Nb [Im-3m] (in shear on (110) along [001], other stresses relaxed) was studied in r²SCAN (remark: the structure may change to another form before the highest stress; past the first instability in r2SCAN), where its shortest Nb-Nb distance (among the unstrained crystal's neighbours, at the highest stress) equals 2.62 Å and its longest Nb-Nb distance (among the unstrained crystal's neighbours, at the highest stress) equals 3.56 Å.